DFT results

P on Ge's site with added H near the interface of pseudomorphic Si0.5Ge0.5 on Si(001), 3.5 Å deep in Si0.5Ge0.5, measured from interface 1 by hybrid DFT (HSE06) (remark: one site in one model; shallow levels aren't counted; the passivant doesn't stay bonded at the defect) -> lowest-energy charge state over the entire Si0.5Ge0.5 bandgap 0.00 e
interstitial O near the SiO2/Si0.5Ge0.5(001) interface, with Si0.5Ge0.5 strained to match Si, d = 3.7 Å into a-SiO2 (interface 2), coordination 1 O + 1 Si for charge 0 and 2 Si for charge -2 by HISS (remark: one site in one model; shallow levels aren't counted; its depth differs with its charge) -> lowest-energy charge state over the entire Si0.5Ge0.5 bandgap -2 e